* Nb$_{3}$AsTe$_{3}$ (P6$_{3}$/m), tin substitutional on arsenic (Sn$_{\mathrm{As}}$), 1 in 6: MGGAC density of states within about 0.4 eV of the Fermi energy 0.418 states/eV per atom
* AuPtSc (I4mm): r²SCAN density of states within about 0.4 eV of the Fermi energy 0.437 states/eV per atom
* L12 Ru$_{3}$Nb, lead substitutional on ruthenium (Pb$_{\mathrm{Ru}}$), 1 in 24: r²SCAN density of states within about 0.4 eV of the Fermi energy 0.980 states/eV per atom
* Y3Ta6ON11 (Cm), far pair: r²SCAN density of states within about 0.4 eV of the Fermi energy 0.211 states/eV per atom
* PdBaP (P2$_{1}$3), neutral phosphorus monovacancy (V$_{\mathrm{P}}$), 24-atom cell: PBEsol density of states within about 0.4 eV of the Fermi energy 0.460 states/eV per atom
* Ga$_{2}$Au$_{3}$Ba (P6/mmm): HISS density of states within about 0.4 eV of the Fermi energy 0.388 states/eV per atom
* FeUGe (P2$_{1}$/m), silicon substitutional on germanium (Si$_{\mathrm{Ge}}$) (3-fold site), 1 in 8: PBEsol+SOC (remark: doubtful) density of states within about 0.4 eV of the Fermi energy 1.526 states/eV per atom, net μ$_{spin}$ per cell 4.902 μB, largest single-site spin moment (m$_{max}$) 1.167 μB, maximum absolute local orbital moment 1.205 μB
* ordered Hf$_{0.875}$Zr$_{0.125}$N (P$\bar{1}$), neutral hafnium monovacancy (V$_{\mathrm{Hf}}$) (site 4 of 4), 32-atom cell: HSE03 density of states within about 0.4 eV of the Fermi energy 0.220 states/eV per atom
* Y$_{4}$CNSe$_{2}$ (P2/m), sulfur substitutional on nitrogen (S$_{\mathrm{N}}$), 1 in 4: r²SCAN+SOC density of states within about 0.4 eV of the Fermi energy 0.269 states/eV per atom
* 3R-TaSe$_{2}$: MS-PBEl density of states within about 0.4 eV of the Fermi energy 0.631 states/eV per atom
* Al$_{4}$Ni$_{2}$Mn (R$\bar{3}$m), zinc substitutional on nickel (Zn$_{\mathrm{Ni}}$), 1 in 8: r²SCAN density of states within about 0.4 eV of the Fermi energy 0.383 states/eV per atom, spin polarization ratio near the Fermi energy -20.34 %, net μ$_{spin}$ per cell 8.173 μB, largest single-site spin moment (m$_{max}$) 2.951 μB
* Co$_{3}$Si (P6$_{3}$/mmc), tungsten substitutional on silicon (W$_{\mathrm{Si}}$), 1 in 6: PBEsol density of states within about 0.4 eV of the Fermi energy 1.292 states/eV per atom
* GaPtV (I4mm), neutral platinum on the gallium site (Pt$_{\mathrm{Ga}}$), 27-atom cell: r²SCAN density of states within about 0.4 eV of the Fermi energy 0.542 states/eV per atom
* AlRu$_{6}$Ti$_{5}$ (Immm), neutral hydrogen interstitial (H$_{\mathrm{i}}$), 24-atom cell: r²SCAN+SOC density of states within about 0.4 eV of the Fermi energy 0.229 states/eV per atom
* Zr6C3N2 (C2/m): SG4 density of states within about 0.4 eV of the Fermi energy 0.311 states/eV per atom
* IrWNb$_{6}$ (Amm2), neutral hydrogen interstitial (H$_{\mathrm{i}}$), 32-atom cell: N12 density of states within about 0.4 eV of the Fermi energy 0.687 states/eV per atom